{"formula": "GaN:Sr,Hf (12.5 and 12.5 cat%, respectively), layered hexagonal structure with the layers fixed flat", "case": "0 GPa, Ga36Sr6Hf6N48 quasirandom supercell, single configuration", "xc": "PBEsol", "remark": "not checked against measurements", "unit-cell dimension a [Å]": 3.481, "c-axis lattice parameter [Å]": 4.758}
{"formula": "Ca-substituted ZnO in the layered hexagonal phase, kept flat, with Ca at 8.33% cation-site occupancy", "case": "epitaxially strained to the (0001) plane of the wurtzite phase at +2% biaxial strain, single Zn44Ca4O48 SQS", "xc": "LDA", "remark": "not checked against measurements", "unit-cell dimension a [Å]": 3.295, "c-axis lattice parameter [Å]": 4.666}
{"formula": "rutile cell of 8 TiO2 formula units with 2 Ti replaced with Al and 1 O atom removed", "case": "lowest-energy config. found, fully strained (101) epi film on SnO2, SG P1, ideal rutile a, b, c axes", "xc": "LDA", "remark": "not checked against measurements; the film keeps a shear from its dopants' order", "length of lattice vector a [Å]": 4.692, "lattice parameter b [Å]": 4.725, "c-axis lattice constant [Å]": 2.891}
{"formula": "perovskite SrHfO3 with 2 Er substituting for Hf and 1 O vacancy per 8 formula units", "case": "lowest-energy ordering sampled, stress-free Pm structure, pseudocubic axes labeled so that a ≤ b ≤ c", "xc": "LDA", "remark": "not checked against measurements", "length of lattice vector a [Å]": 4.042, "lattice parameter b [Å]": 4.073, "c-axis lattice constant [Å]": 4.081, "volume per formula unit [Å³]": 67.17, "mean interoctahedral B–X–B bond angle [deg]": 153.9, "maximum deviation of the cell angles from 90° [deg]": 0.6}
{"formula": "perovskite SrZrO3 with 1 Bi for Sr and 1 K for Sr in 8 formula units", "case": "lowest arrangement found, stress-free, space group P1, pseudocubic axes a ≤ b ≤ c", "xc": "PBEsol", "remark": "not checked against measurements; functionals give different space groups", "length of lattice vector a [Å]": 4.086, "lattice parameter b [Å]": 4.089, "c-axis lattice constant [Å]": 4.098, "volume per formula unit [Å³]": 68.48, "mean interoctahedral B–X–B bond angle [deg]": 155.1, "maximum deviation of the cell angles from 90° [deg]": 0.7}
{"formula": "ZrO2:Y (Pca2₁, 12.5% cation-site substitution, 3.12% of O sites vacant for charge balance)", "case": "(001)-oriented film at -2% biaxial strain, single Zr28Y4O62 special quasirandom structure", "xc": "r2SCAN", "remark": "not checked against measurements; a more distorted form of the stress-free polar phase is lower", "unit-cell dimension a [Å]": 5.192, "lattice constant b [Å]": 5.010, "c-axis lattice parameter [Å]": 5.236}
{"formula": "HfO2:Ba (Pca2₁, 6.25% cation-site substitution, 3.12% of O sites vacant for charge balance)", "case": "(001)-oriented film at -2% biaxial strain, single Hf30Ba2O62 special quasirandom structure", "xc": "r²SCAN+rVV10", "remark": "not checked against measurements", "unit-cell dimension a [Å]": 5.173, "lattice constant b [Å]": 4.913, "c-axis lattice parameter [Å]": 5.171}
{"formula": "layered hexagonal (held flat) ZnO with Be on 25% of the cation sites", "case": "clamped to the wurtzite phase's (0001) plane at -3% biaxial strain, one quasi-random Zn36Be12O48 cell", "xc": "PBEsol", "remark": "not checked against measurements", "unit-cell dimension a [Å]": 2.999, "c-axis lattice parameter [Å]": 5.748}